Computed values

Sc3RuCoGa4 in P3, Al substituting for Ga (4-fold site), 1 in 12 by DFT (r2SCAN) -> density of states N(E) averaged over approximately EF ± 0.4 eV 0.517 states/eV per atom